Relaxed structures from a DFT study of an uncharged 180° domain wall in an SnS-type monolayer of SnGeSe2 (Ge and Se above, Sn and Se below)

They can include metastable forms, forms that only their symmetry keeps from distorting, and reference structures, such as a clean host or a free molecule. Many lattices were held, and may come from another functional.

A free-standing sheet (6 Ge, 12 Se and 6 Sn atoms), relaxed in r2SCAN+rVV10:
24
Lattice="4.5985 0 0 0 23.7389 0 0 0 17" pbc="T T F"
Sn 2.767 2.016 7.168
Sn 3.002 5.935 7.158
Sn 2.767 9.853 7.168
Sn 2.25 13.886 7.168
Sn 2.015 17.804 7.158
Sn 2.25 21.723 7.168
Se 0.209 0 7.261
Se 0.209 11.869 7.261
Se 0.302 3.934 7.429
Se 0.302 7.935 7.429
Se 0.116 15.804 7.429
Se 0.116 19.804 7.429
Ge 0.209 0 9.72
Ge 0.209 11.869 9.72
Se 2.447 1.916 9.81
Se 2.523 5.935 9.804
Se 2.447 9.954 9.81
Se 2.57 13.785 9.81
Se 2.494 17.804 9.804
Se 2.57 21.823 9.81
Ge 0.819 3.955 9.893
Ge 0.819 7.915 9.893
Ge 4.198 15.824 9.893
Ge 4.198 19.784 9.893

A free-standing sheet (6 Ge, 12 Se and 6 Sn atoms), relaxed in r2SCAN+rVV10:
24
Lattice="4.5985 0 0 0 23.7389 0 0 0 17" pbc="T T F"
Sn 2.719 1.978 7.111
Sn 2.719 5.935 7.111
Sn 2.719 9.891 7.111
Sn 2.719 13.848 7.111
Sn 2.719 17.804 7.111
Sn 2.719 21.761 7.111
Se 0.019 0 7.417
Se 0.019 3.956 7.417
Se 0.019 7.913 7.417
Se 0.019 11.869 7.417
Se 0.019 15.826 7.417
Se 0.019 19.782 7.417
Se 2.2 1.978 9.763
Se 2.2 5.935 9.763
Se 2.2 9.891 9.763
Se 2.2 13.848 9.763
Se 2.2 17.804 9.763
Se 2.2 21.761 9.763
Ge 0.498 0 9.889
Ge 0.498 3.956 9.889
Ge 0.498 7.913 9.889
Ge 0.498 11.869 9.889
Ge 0.498 15.826 9.889
Ge 0.498 19.782 9.889

A free-standing sheet (6 Ge, 12 Se and 6 Sn atoms), relaxed in r2SCAN+rVV10:
24
Lattice="4.5985 0 0 0 23.7389 0 0 0 17" pbc="T T F"
Sn 2.96 5.953 7.128
Sn 2.92 9.893 7.14
Sn 2.056 17.822 7.128
Sn 2.096 21.763 7.14
Sn 2.607 2 7.232
Sn 2.41 13.87 7.232
Se 0.146 0.016 7.377
Se 0.274 3.933 7.351
Se 0.311 7.923 7.376
Se 0.272 11.885 7.377
Se 0.144 15.803 7.351
Se 0.107 19.792 7.376
Ge 0.711 3.954 9.811
Se 2.478 5.936 9.771
Se 2.482 9.875 9.79
Ge 0.711 11.838 9.828
Ge 4.306 15.823 9.811
Se 2.539 17.806 9.771
Se 2.534 21.744 9.79
Ge 4.305 23.707 9.828
Se 2.536 1.993 9.883
Ge 0.778 7.902 9.853
Se 2.481 13.862 9.883
Ge 4.238 19.771 9.853

A free-standing sheet (6 Ge, 12 Se and 6 Sn atoms), relaxed in r2SCAN+rVV10:
24
Lattice="4.5985 0 0 0 23.7389 0 0 0 17" pbc="T T F"
Sn 2.944 5.942 7.131
Sn 2.944 9.884 7.131
Sn 2.073 17.811 7.131
Sn 2.073 21.754 7.131
Sn 2.508 1.978 7.24
Sn 2.508 13.848 7.24
Se 0.149 0.024 7.366
Se 0.269 3.933 7.366
Se 0.311 7.913 7.373
Se 0.269 11.893 7.366
Se 0.149 15.802 7.366
Se 0.107 19.782 7.373
Ge 0.71 3.974 9.82
Se 2.48 5.945 9.778
Se 2.48 9.881 9.778
Ge 0.71 11.852 9.82
Ge 4.307 15.843 9.82
Se 2.537 17.814 9.778
Se 2.537 21.751 9.778
Ge 4.307 23.722 9.82
Se 2.508 1.978 9.89
Ge 0.778 7.913 9.85
Se 2.508 13.848 9.89
Ge 4.239 19.782 9.85

A free-standing sheet (10 Ge, 20 Se and 10 Sn atoms), relaxed in r2SCAN+rVV10:
40
Lattice="4.5985 0 0 0 39.5648 0 0 0 17" pbc="T T F"
Sn 3.033 5.941 7.128
Sn 3.056 9.891 7.083
Sn 3.033 13.842 7.128
Sn 1.984 25.723 7.128
Sn 1.961 29.674 7.083
Sn 1.984 33.624 7.128
Sn 2.771 2.017 7.196
Sn 2.771 17.765 7.196
Sn 2.246 21.8 7.196
Sn 2.246 37.547 7.196
Se 0.209 0 7.294
Se 0.209 19.782 7.294
Se 0.304 3.931 7.444
Se 0.355 7.911 7.379
Se 0.355 11.872 7.379
Se 0.304 15.851 7.444
Se 0.114 23.713 7.444
Se 0.063 27.693 7.379
Se 0.063 31.654 7.379
Se 0.114 35.634 7.444
Ge 0.209 0 9.749
Se 2.538 9.891 9.735
Ge 0.209 19.782 9.749
Se 2.479 29.674 9.735
Se 2.444 1.931 9.839
Se 2.531 5.968 9.776
Se 2.531 13.814 9.776
Se 2.444 17.852 9.839
Se 2.572 21.713 9.839
Se 2.486 25.751 9.776
Se 2.486 33.596 9.776
Se 2.572 37.634 9.839
Ge 0.828 3.982 9.902
Ge 0.824 7.933 9.858
Ge 0.824 11.85 9.858
Ge 0.828 15.8 9.902
Ge 4.188 23.765 9.902
Ge 4.193 27.715 9.858
Ge 4.193 31.632 9.858
Ge 4.188 35.583 9.902

A free-standing sheet (10 Ge, 20 Se and 10 Sn atoms), relaxed in r2SCAN+rVV10:
40
Lattice="4.5985 0 0 0 39.5648 0 0 0 17" pbc="T T F"
Sn 2.719 1.978 7.111
Sn 2.719 5.935 7.111
Sn 2.719 9.891 7.111
Sn 2.719 13.848 7.111
Sn 2.719 17.804 7.111
Sn 2.719 21.761 7.111
Sn 2.719 25.717 7.111
Sn 2.719 29.674 7.111
Sn 2.719 33.63 7.111
Sn 2.719 37.587 7.111
Se 0.019 0 7.417
Se 0.019 3.956 7.417
Se 0.019 7.913 7.417
Se 0.019 11.869 7.417
Se 0.019 15.826 7.417
Se 0.019 19.782 7.417
Se 0.019 23.739 7.417
Se 0.019 27.695 7.417
Se 0.019 31.652 7.417
Se 0.019 35.608 7.417
Se 2.2 1.978 9.763
Se 2.2 5.935 9.763
Se 2.2 9.891 9.763
Se 2.2 13.848 9.763
Se 2.2 17.804 9.763
Se 2.2 21.761 9.763
Se 2.2 25.717 9.763
Se 2.2 29.674 9.763
Se 2.2 33.63 9.763
Se 2.2 37.587 9.763
Ge 0.498 0 9.889
Ge 0.498 3.956 9.889
Ge 0.498 7.913 9.889
Ge 0.498 11.869 9.889
Ge 0.498 15.826 9.889
Ge 0.498 19.782 9.889
Ge 0.498 23.739 9.889
Ge 0.498 27.695 9.889
Ge 0.498 31.652 9.889
Ge 0.498 35.608 9.889

A free-standing sheet (10 Ge, 20 Se and 10 Sn atoms), relaxed in r2SCAN+rVV10:
40
Lattice="4.5985 0 0 0 39.5648 0 0 0 17" pbc="T T F"
Sn 2.977 5.952 7.139
Sn 3.036 9.898 7.075
Sn 3.034 13.845 7.082
Sn 2.04 25.734 7.139
Sn 1.98 29.68 7.075
Sn 1.983 33.627 7.082
Sn 2.935 17.796 7.153
Sn 2.082 37.578 7.153
Sn 2.603 1.998 7.271
Sn 2.413 21.78 7.271
Se 0.148 0.016 7.41
Se 0.277 3.932 7.398
Se 0.332 7.912 7.377
Se 0.34 11.872 7.367
Se 0.322 15.836 7.39
Se 0.27 19.799 7.41
Se 0.141 23.714 7.398
Se 0.086 27.695 7.377
Se 0.078 31.654 7.367
Se 0.096 35.618 7.39
Se 2.522 9.906 9.727
Se 2.522 13.826 9.734
Se 2.495 29.688 9.727
Se 2.495 33.609 9.734
Se 2.483 5.97 9.782
Ge 0.815 11.865 9.845
Se 2.485 17.765 9.804
Se 2.533 25.752 9.782
Ge 4.202 31.647 9.845
Se 2.531 37.548 9.804
Se 2.535 1.992 9.922
Ge 0.728 3.974 9.853
Ge 0.801 7.95 9.854
Ge 0.798 15.779 9.863
Ge 0.715 19.74 9.856
Se 2.481 21.775 9.922
Ge 4.288 23.756 9.853
Ge 4.216 27.733 9.854
Ge 4.219 35.562 9.863
Ge 4.301 39.522 9.856

A free-standing sheet (10 Ge, 20 Se and 10 Sn atoms), relaxed in r2SCAN+rVV10:
40
Lattice="4.5985 0 0 0 39.5648 0 0 0 17" pbc="T T F"
Sn 2.959 5.949 7.146
Sn 3.034 9.896 7.079
Sn 3.034 13.843 7.079
Sn 2.959 17.79 7.146
Sn 2.057 25.731 7.146
Sn 1.982 29.678 7.079
Sn 1.982 33.625 7.079
Sn 2.057 37.573 7.146
Sn 2.508 1.978 7.274
Sn 2.508 21.761 7.274
Se 0.149 0.024 7.404
Se 0.269 3.932 7.404
Se 0.327 7.908 7.383
Se 0.34 11.869 7.366
Se 0.327 15.831 7.383
Se 0.269 19.807 7.404
Se 0.149 23.715 7.404
Se 0.091 27.69 7.383
Se 0.078 31.652 7.366
Se 0.091 35.614 7.383
Se 2.521 9.91 9.731
Se 2.521 13.829 9.731
Se 2.495 29.692 9.731
Se 2.495 33.612 9.731
Se 2.484 5.972 9.792
Ge 0.814 11.869 9.845
Se 2.484 17.767 9.792
Se 2.533 25.754 9.792
Ge 4.203 31.652 9.845
Se 2.533 37.549 9.792
Se 2.508 1.978 9.925
Ge 0.719 3.986 9.854
Ge 0.8 7.955 9.858
Ge 0.8 15.784 9.858
Ge 0.719 19.753 9.854
Se 2.508 21.761 9.925
Ge 4.297 23.769 9.854
Ge 4.217 27.737 9.858
Ge 4.217 35.567 9.858
Ge 4.297 39.535 9.854

A free-standing sheet (6 Ge, 12 Se and 6 Sn atoms), relaxed in PBEsol:
24
Lattice="4.2473 0 0 0 24.4363 0 0 0 17" pbc="T T F"
Se 0.193 0 7.189
Sn 2.359 2.04 7.182
Se 0.245 4.075 7.23
Sn 2.409 6.109 7.182
Se 0.245 8.143 7.23
Sn 2.359 10.178 7.182
Se 0.193 12.218 7.189
Sn 2.274 14.259 7.182
Se 0.141 16.294 7.23
Sn 2.225 18.327 7.182
Se 0.141 20.361 7.23
Sn 2.274 22.396 7.182
Ge 0.193 0 9.686
Ge 0.493 4.068 9.727
Ge 0.493 8.151 9.727
Ge 0.193 12.218 9.686
Ge 4.141 16.286 9.727
Ge 4.141 20.369 9.727
Se 2.283 2.012 9.85
Se 2.283 10.207 9.85
Se 2.351 14.23 9.85
Se 2.351 22.425 9.85
Se 2.279 6.109 9.857
Se 2.355 18.327 9.857

A free-standing sheet (6 Ge, 12 Se and 6 Sn atoms), relaxed in PBEsol:
24
Lattice="4.2473 0 0 0 24.4363 0 0 0 17" pbc="T T F"
Se 0.111 0 7.231
Sn 2.377 2.036 7.162
Se 0.111 4.073 7.231
Sn 2.377 6.109 7.162
Se 0.111 8.145 7.231
Sn 2.377 10.182 7.162
Se 0.111 12.218 7.231
Sn 2.377 14.254 7.162
Se 0.111 16.291 7.231
Sn 2.377 18.327 7.162
Se 0.111 20.364 7.231
Sn 2.377 22.4 7.162
Ge 0.392 0 9.732
Ge 0.392 4.073 9.732
Ge 0.392 8.145 9.732
Ge 0.392 12.218 9.732
Ge 0.392 16.291 9.732
Ge 0.392 20.364 9.732
Se 2.14 2.036 9.838
Se 2.14 6.109 9.838
Se 2.14 10.182 9.838
Se 2.14 14.254 9.838
Se 2.14 18.327 9.838
Se 2.14 22.4 9.838

A free-standing sheet (6 Ge, 12 Se and 6 Sn atoms), relaxed in PBEsol:
24
Lattice="4.2473 0 0 0 24.4363 0 0 0 17" pbc="T T F"
Sn 2.289 2.065 7.177
Se 0.173 4.015 7.22
Sn 2.307 6.138 7.178
Se 0.19 8.088 7.221
Sn 2.331 10.211 7.176
Se 0.208 12.16 7.222
Sn 2.345 14.283 7.177
Se 0.213 16.234 7.22
Sn 2.327 18.356 7.178
Se 0.196 20.306 7.221
Sn 2.302 22.429 7.176
Se 0.178 24.379 7.222
Ge 0.103 0.161 9.719
Ge 0.137 4.235 9.717
Ge 0.23 8.307 9.717
Ge 0.283 12.379 9.719
Ge 0.25 16.453 9.717
Ge 0.156 20.526 9.717
Se 2.305 1.904 9.848
Se 2.279 5.974 9.848
Se 2.291 10.049 9.847
Se 2.329 14.122 9.848
Se 2.355 18.193 9.848
Se 2.342 22.267 9.847

A free-standing sheet (6 Ge, 12 Se and 6 Sn atoms), relaxed in PBEsol:
24
Lattice="4.2473 0 0 0 24.4363 0 0 0 17" pbc="T T F"
Sn 2.317 2.036 7.19
Se 0.226 4.076 7.208
Sn 2.394 6.112 7.178
Se 0.25 8.145 7.232
Sn 2.394 10.178 7.178
Se 0.226 12.214 7.208
Sn 2.317 14.254 7.19
Se 0.16 16.295 7.208
Sn 2.239 18.331 7.178
Se 0.136 20.364 7.232
Sn 2.239 22.397 7.178
Se 0.16 24.433 7.208
Ge 4.233 0.004 9.704
Ge 0.4 4.069 9.704
Ge 0.511 8.145 9.731
Ge 0.4 12.222 9.704
Ge 4.233 16.287 9.704
Ge 4.122 20.364 9.731
Se 2.317 2.036 9.856
Se 2.273 6.096 9.851
Se 2.273 10.195 9.851
Se 2.317 14.254 9.856
Se 2.36 18.314 9.851
Se 2.36 22.413 9.851

A free-standing sheet (10 Ge, 20 Se and 10 Sn atoms), relaxed in PBEsol:
40
Lattice="4.2473 0 0 0 40.7271 0 0 0 17" pbc="T T F"
Se 0.193 0 7.168
Sn 2.376 2.043 7.166
Se 0.251 4.077 7.219
Sn 2.472 6.114 7.179
Se 0.27 8.147 7.246
Sn 2.501 10.182 7.188
Se 0.27 12.217 7.246
Sn 2.472 14.249 7.179
Se 0.251 16.287 7.219
Sn 2.376 18.321 7.166
Se 0.193 20.364 7.168
Sn 2.258 22.406 7.166
Se 0.135 24.44 7.219
Sn 2.162 26.478 7.179
Se 0.117 28.51 7.246
Sn 2.132 30.545 7.188
Se 0.117 32.581 7.246
Sn 2.162 34.613 7.179
Se 0.135 36.65 7.219
Sn 2.258 38.684 7.166
Ge 0.193 0 9.666
Ge 0.506 4.066 9.717
Ge 0.545 8.144 9.749
Ge 0.545 12.219 9.749
Ge 0.506 16.297 9.717
Ge 0.193 20.364 9.666
Ge 4.128 24.43 9.717
Ge 4.089 28.508 9.749
Ge 4.089 32.583 9.749
Ge 4.128 36.661 9.717
Se 2.285 2.008 9.834
Se 2.285 18.355 9.834
Se 2.348 22.372 9.834
Se 2.348 38.719 9.834
Se 2.295 6.099 9.855
Se 2.303 10.182 9.865
Se 2.295 14.264 9.855
Se 2.339 26.463 9.855
Se 2.33 30.545 9.865
Se 2.339 34.628 9.855

A free-standing sheet (10 Ge, 20 Se and 10 Sn atoms), relaxed in PBEsol:
40
Lattice="4.2473 0 0 0 40.7271 0 0 0 17" pbc="T T F"
Se 0.111 0 7.23
Sn 2.377 2.036 7.163
Se 0.111 4.073 7.23
Sn 2.377 6.109 7.163
Se 0.111 8.145 7.23
Sn 2.377 10.182 7.163
Se 0.111 12.218 7.23
Sn 2.377 14.254 7.163
Se 0.111 16.291 7.23
Sn 2.377 18.327 7.163
Se 0.111 20.364 7.23
Sn 2.377 22.4 7.163
Se 0.111 24.436 7.23
Sn 2.377 26.473 7.163
Se 0.111 28.509 7.23
Sn 2.377 30.545 7.163
Se 0.111 32.582 7.23
Sn 2.377 34.618 7.163
Se 0.111 36.654 7.23
Sn 2.377 38.691 7.163
Ge 0.391 0 9.732
Ge 0.391 4.073 9.732
Ge 0.391 8.145 9.732
Ge 0.391 12.218 9.732
Ge 0.391 16.291 9.732
Ge 0.391 20.364 9.732
Ge 0.391 24.436 9.732
Ge 0.391 28.509 9.732
Ge 0.391 32.582 9.732
Ge 0.391 36.654 9.732
Se 2.14 2.036 9.838
Se 2.14 6.109 9.838
Se 2.14 10.182 9.838
Se 2.14 14.254 9.838
Se 2.14 18.327 9.838
Se 2.14 22.4 9.838
Se 2.14 26.473 9.838
Se 2.14 30.545 9.838
Se 2.14 34.618 9.838
Se 2.14 38.691 9.838

A free-standing sheet (10 Ge, 20 Se and 10 Sn atoms), relaxed in PBEsol:
40
Lattice="4.2473 0 0 0 40.7271 0 0 0 17" pbc="T T F"
Se 0.167 -0.002 7.184
Sn 2.337 2.039 7.176
Se 0.238 4.076 7.209
Sn 2.448 6.115 7.175
Se 0.265 8.146 7.24
Sn 2.495 10.183 7.182
Se 0.27 12.217 7.242
Sn 2.485 14.252 7.177
Se 0.26 16.288 7.225
Sn 2.415 18.321 7.166
Se 0.219 20.361 7.184
Sn 2.296 22.403 7.176
Se 0.149 24.44 7.209
Sn 2.186 26.478 7.175
Se 0.121 28.509 7.24
Sn 2.138 30.547 7.182
Se 0.116 32.58 7.242
Sn 2.148 34.615 7.177
Se 0.126 36.651 7.225
Sn 2.219 38.684 7.166
Ge 0.045 0.006 9.681
Ge 0.453 4.069 9.705
Ge 0.539 8.147 9.741
Ge 0.546 12.22 9.745
Ge 0.528 16.294 9.726
Ge 0.341 20.369 9.681
Ge 4.181 24.433 9.705
Ge 4.095 28.511 9.741
Ge 4.088 32.584 9.745
Ge 4.106 36.658 9.726
Se 2.3 2.02 9.843
Se 2.286 6.095 9.849
Se 2.281 18.347 9.837
Se 2.334 22.384 9.843
Se 2.347 26.459 9.849
Se 2.353 38.711 9.837
Se 2.302 10.18 9.859
Se 2.299 14.259 9.854
Se 2.332 30.544 9.859
Se 2.334 34.623 9.854

A free-standing sheet (10 Ge, 20 Se and 10 Sn atoms), relaxed in PBEsol:
40
Lattice="4.2473 0 0 0 40.7271 0 0 0 17" pbc="T T F"
Se 0.157 -0.003 7.201
Sn 2.317 2.036 7.184
Se 0.229 4.076 7.201
Sn 2.43 6.115 7.171
Se 0.262 8.146 7.231
Sn 2.493 10.184 7.176
Se 0.27 12.218 7.236
Sn 2.493 14.252 7.176
Se 0.262 16.29 7.231
Sn 2.43 18.321 7.171
Se 0.229 20.36 7.201
Sn 2.317 22.4 7.184
Se 0.157 24.439 7.201
Sn 2.203 26.479 7.171
Se 0.124 28.51 7.231
Sn 2.14 30.547 7.176
Se 0.117 32.582 7.236
Sn 2.14 34.616 7.176
Se 0.124 36.654 7.231
Sn 2.203 38.685 7.171
Ge 4.226 0.003 9.697
Ge 0.407 4.07 9.697
Ge 0.534 8.147 9.732
Ge 0.544 12.218 9.74
Ge 0.534 16.289 9.732
Ge 0.407 20.367 9.697
Ge 4.226 24.433 9.697
Ge 4.1 28.51 9.732
Ge 4.089 32.582 9.74
Ge 4.1 36.653 9.732
Se 2.281 6.095 9.844
Se 2.281 18.342 9.844
Se 2.352 26.458 9.844
Se 2.352 38.705 9.844
Se 2.317 2.036 9.85
Se 2.3 10.18 9.853
Se 2.3 14.256 9.853
Se 2.317 22.4 9.85
Se 2.334 30.544 9.853
Se 2.334 34.619 9.853

A free-standing sheet (6 Ge, 12 Se and 6 Sn atoms), relaxed in LDA:
24
Lattice="4.1969 0 0 0 24.2383 0 0 0 17" pbc="T T F"
Se 0.191 0 7.214
Sn 2.328 2.023 7.187
Se 0.236 4.042 7.247
Sn 2.371 6.06 7.185
Se 0.236 8.077 7.247
Sn 2.328 10.096 7.187
Se 0.191 12.119 7.214
Sn 2.251 14.142 7.187
Se 0.146 16.161 7.247
Sn 2.207 18.179 7.185
Se 0.146 20.196 7.247
Sn 2.251 22.215 7.187
Ge 0.191 0 9.698
Ge 0.463 4.036 9.731
Ge 0.463 8.083 9.731
Ge 0.191 12.119 9.698
Ge 4.116 16.155 9.731
Ge 4.116 20.202 9.731
Se 2.261 2 9.844
Se 2.257 6.06 9.849
Se 2.261 10.12 9.844
Se 2.317 14.119 9.844
Se 2.321 18.179 9.849
Se 2.317 22.239 9.844

A free-standing sheet (6 Ge, 12 Se and 6 Sn atoms), relaxed in LDA:
24
Lattice="4.1969 0 0 0 24.2383 0 0 0 17" pbc="T T F"
Sn 2.345 2.02 7.168
Sn 2.345 6.06 7.168
Sn 2.345 10.099 7.168
Sn 2.345 14.139 7.168
Sn 2.345 18.179 7.168
Sn 2.345 22.218 7.168
Se 0.111 0 7.25
Se 0.111 4.04 7.25
Se 0.111 8.079 7.25
Se 0.111 12.119 7.25
Se 0.111 16.159 7.25
Se 0.111 20.199 7.25
Ge 0.38 0 9.739
Ge 0.38 4.04 9.739
Ge 0.38 8.079 9.739
Ge 0.38 12.119 9.739
Ge 0.38 16.159 9.739
Ge 0.38 20.199 9.739
Se 2.124 2.02 9.832
Se 2.124 6.06 9.832
Se 2.124 10.099 9.832
Se 2.124 14.139 9.832
Se 2.124 18.179 9.832
Se 2.124 22.218 9.832

A free-standing sheet (6 Ge, 12 Se and 6 Sn atoms), relaxed in LDA:
24
Lattice="4.1969 0 0 0 24.2383 0 0 0 17" pbc="T T F"
Se 0.172 -0.002 7.222
Sn 2.303 2.021 7.191
Se 0.226 4.042 7.236
Sn 2.365 6.062 7.184
Sn 2.35 10.096 7.185
Se 0.21 12.117 7.222
Sn 2.275 14.141 7.191
Se 0.156 16.161 7.236
Sn 2.213 18.181 7.184
Sn 2.229 22.215 7.185
Se 0.24 8.078 7.251
Se 0.142 20.197 7.251
Ge 0.07 0.005 9.705
Ge 0.414 4.038 9.719
Ge 0.481 8.082 9.736
Ge 0.312 12.124 9.705
Ge 4.164 16.157 9.719
Ge 4.098 20.202 9.736
Se 2.275 2.009 9.847
Se 2.256 6.051 9.847
Se 2.255 10.115 9.844
Se 2.303 14.128 9.847
Se 2.323 18.17 9.847
Se 2.324 22.234 9.844

A free-standing sheet (6 Ge, 12 Se and 6 Sn atoms), relaxed in LDA:
24
Lattice="4.1969 0 0 0 24.2383 0 0 0 17" pbc="T T F"
Se 0.163 -0.002 7.229
Sn 2.289 2.02 7.192
Se 0.218 4.042 7.229
Sn 2.359 6.062 7.184
Sn 2.359 10.097 7.184
Se 0.218 12.117 7.229
Sn 2.289 14.139 7.192
Se 0.163 16.161 7.229
Sn 2.22 18.181 7.184
Sn 2.22 22.216 7.184
Se 0.241 8.079 7.251
Se 0.141 20.199 7.251
Ge 0.011 0.004 9.712
Ge 0.371 4.036 9.712
Ge 0.483 8.079 9.737
Ge 0.371 12.123 9.712
Ge 0.011 16.155 9.712
Ge 4.095 20.199 9.737
Se 2.289 2.02 9.848
Se 2.254 6.047 9.845
Se 2.254 10.111 9.845
Se 2.289 14.139 9.848
Se 2.325 18.167 9.845
Se 2.325 22.231 9.845

A free-standing sheet (10 Ge, 20 Se and 10 Sn atoms), relaxed in LDA:
40
Lattice="4.1969 0 0 0 40.3972 0 0 0 17" pbc="T T F"
Se 0.191 0 7.194
Sn 2.344 2.025 7.173
Se 0.243 4.043 7.237
Sn 2.432 6.064 7.183
Sn 2.459 10.099 7.192
Sn 2.432 14.135 7.183
Se 0.243 16.155 7.237
Sn 2.344 18.173 7.173
Se 0.191 20.199 7.194
Sn 2.235 22.224 7.173
Se 0.139 24.242 7.237
Sn 2.147 26.263 7.183
Sn 2.119 30.298 7.192
Sn 2.147 34.333 7.183
Se 0.139 36.354 7.237
Sn 2.235 38.372 7.173
Se 0.261 8.081 7.263
Se 0.261 12.118 7.263
Se 0.12 28.279 7.263
Se 0.12 32.317 7.263
Ge 0.191 0 9.68
Ge 0.478 4.035 9.723
Ge 0.478 16.164 9.723
Ge 0.191 20.199 9.68
Ge 4.101 24.234 9.723
Ge 4.101 36.362 9.723
Se 2.264 1.996 9.83
Se 2.272 6.049 9.848
Ge 0.523 8.079 9.752
Ge 0.523 12.12 9.752
Se 2.272 14.149 9.848
Se 2.264 18.202 9.83
Se 2.315 22.195 9.83
Se 2.307 26.248 9.848
Ge 4.055 28.277 9.752
Ge 4.055 32.319 9.752
Se 2.307 34.348 9.848
Se 2.315 38.401 9.83
Se 2.28 10.099 9.858
Se 2.299 30.298 9.858

A free-standing sheet (10 Ge, 20 Se and 10 Sn atoms), relaxed in LDA:
40
Lattice="4.1969 0 0 0 40.3972 0 0 0 17" pbc="T T F"
Se 0.111 0 7.249
Sn 2.345 2.02 7.168
Se 0.111 4.04 7.249
Sn 2.345 6.06 7.168
Se 0.111 8.079 7.249
Sn 2.345 10.099 7.168
Se 0.111 12.119 7.249
Sn 2.345 14.139 7.168
Se 0.111 16.159 7.249
Sn 2.345 18.179 7.168
Se 0.111 20.199 7.249
Sn 2.345 22.218 7.168
Se 0.111 24.238 7.249
Sn 2.345 26.258 7.168
Se 0.111 28.278 7.249
Sn 2.345 30.298 7.168
Se 0.111 32.318 7.249
Sn 2.345 34.338 7.168
Se 0.111 36.357 7.249
Sn 2.345 38.377 7.168
Ge 0.38 0 9.738
Ge 0.38 4.04 9.738
Ge 0.38 8.079 9.738
Ge 0.38 12.119 9.738
Ge 0.38 16.159 9.738
Ge 0.38 20.199 9.738
Ge 0.38 24.238 9.738
Ge 0.38 28.278 9.738
Ge 0.38 32.318 9.738
Ge 0.38 36.357 9.738
Se 2.124 2.02 9.833
Se 2.124 6.06 9.833
Se 2.124 10.099 9.833
Se 2.124 14.139 9.833
Se 2.124 18.179 9.833
Se 2.124 22.218 9.833
Se 2.124 26.258 9.833
Se 2.124 30.298 9.833
Se 2.124 34.338 9.833
Se 2.124 38.377 9.833

A free-standing sheet (10 Ge, 20 Se and 10 Sn atoms), relaxed in LDA:
40
Lattice="4.1969 0 0 0 40.3972 0 0 0 17" pbc="T T F"
Se 0.17 -0.002 7.207
Sn 2.31 2.022 7.18
Se 0.231 4.043 7.226
Sn 2.41 6.065 7.179
Sn 2.455 10.101 7.187
Sn 2.445 14.136 7.183
Se 0.251 16.156 7.245
Sn 2.378 18.173 7.173
Se 0.212 20.196 7.207
Sn 2.269 22.221 7.18
Se 0.151 24.242 7.226
Sn 2.168 26.264 7.179
Sn 2.124 30.299 7.187
Sn 2.134 34.335 7.183
Se 0.13 36.355 7.245
Sn 2.201 38.371 7.173
Se 0.257 8.08 7.257
Se 0.262 12.118 7.262
Se 0.124 28.279 7.257
Se 0.119 32.317 7.262
Ge 0.065 0.004 9.691
Ge 0.426 4.037 9.711
Ge 0.517 8.08 9.746
Ge 0.503 16.162 9.733
Ge 0.317 20.202 9.691
Ge 4.152 24.236 9.711
Ge 4.061 28.279 9.746
Ge 4.076 36.36 9.733
Se 2.276 2.007 9.836
Se 2.265 6.045 9.842
Ge 0.525 12.12 9.751
Se 2.276 14.145 9.849
Se 2.26 18.198 9.833
Se 2.303 22.206 9.836
Se 2.313 26.244 9.842
Ge 4.053 32.319 9.751
Se 2.302 34.343 9.849
Se 2.318 38.397 9.833
Se 2.279 10.097 9.853
Se 2.3 30.296 9.853

A free-standing sheet (10 Ge, 20 Se and 10 Sn atoms), relaxed in LDA:
40
Lattice="4.1969 0 0 0 40.3972 0 0 0 17" pbc="T T F"
Se 0.16 -0.003 7.217
Sn 2.289 2.02 7.183
Se 0.222 4.043 7.217
Sn 2.394 6.065 7.176
Sn 2.451 10.101 7.184
Sn 2.451 14.137 7.184
Sn 2.394 18.173 7.176
Se 0.222 20.196 7.217
Sn 2.289 22.218 7.183
Se 0.16 24.241 7.217
Sn 2.185 26.264 7.176
Sn 2.127 30.3 7.184
Sn 2.127 34.336 7.184
Sn 2.185 38.372 7.176
Se 0.254 8.081 7.251
Se 0.262 12.119 7.26
Se 0.254 16.157 7.251
Se 0.127 28.28 7.251
Se 0.12 32.318 7.26
Se 0.127 36.356 7.251
Ge 0.002 0.003 9.702
Ge 0.38 4.037 9.702
Ge 0.511 8.079 9.739
Ge 0.525 12.119 9.749
Ge 0.511 16.159 9.739
Ge 0.38 20.201 9.702
Ge 0.002 24.235 9.702
Ge 4.068 28.278 9.739
Ge 4.054 32.318 9.749
Ge 4.068 36.358 9.739
Se 2.289 2.02 9.839
Se 2.261 6.043 9.837
Se 2.261 18.195 9.837
Se 2.289 22.218 9.839
Se 2.318 26.242 9.837
Se 2.318 38.394 9.837
Se 2.277 10.096 9.85
Se 2.277 14.142 9.85
Se 2.302 30.295 9.85
Se 2.302 34.341 9.85
